Calculated properties

F_N substitutional defect near the Si$_{3}$N$_{4}$/GaN interface, polar-face model, in the GaN, 3.2 Å away from interface 1 with Si$_{3}$N$_{4}$, gallium face (0001)
functional: HISS
remark: one site in one model; shallow levels aren't counted
lowest-energy charge state with the Fermi level at the GaN valence band edge: 2 e
stable defect charge state at E$_{F}$ = E$_{C}$ of GaN: 0.00 e

Ga vacancy near the interface of coherently strained Al$_{0.5}$Ga$_{0.5}$N on GaN(0001), 3.5 Å deep in Al$_{0.5}$Ga$_{0.5}$N, from interface 2 (N-polar (000$\bar{1}$) GaN against Al$_{0.5}$Ga$_{0.5}$N), 4-fold N coordinated
functional: r2SCAN
remark: one site in one model; shallow levels aren't counted
lowest-energy charge state with the Fermi level at the GaN valence band edge: 0.00 e
stable defect charge state at E$_{F}$ = E$_{C}$ of GaN: -3 e

(V_O + 2H) defect near the interface of Al$_{2}$O$_{3}$ with the GaN(0001) substrate, 0.8 Å deep in a-Al$_{2}$O$_{3}$ on Ga-face GaN (0001), interface 1
functional: r2SCAN
remark: one site in one model; shallow levels aren't counted; the passivant doesn't stay bonded at the defect; a nearby site is lower; a lower state of another sort isn't counted
lowest-energy charge state with the Fermi level at the GaN valence band edge: 4 e
stable defect charge state at E$_{F}$ = E$_{C}$ of GaN: 0.00 e

Ga dangling bond (backed by three N) with Si in place of the Ga near the interface of HfO2 on GaN(0001), in the GaN, 0.7 Å away from interface 1 with HfO$_{2}$, gallium face (0001)
functional: HSE06
remark: one site in one model; shallow levels aren't counted
lowest-energy charge state with the Fermi level at the GaN valence band edge: 2 e
stable defect charge state at E$_{F}$ = E$_{C}$ of GaN: 0.00 e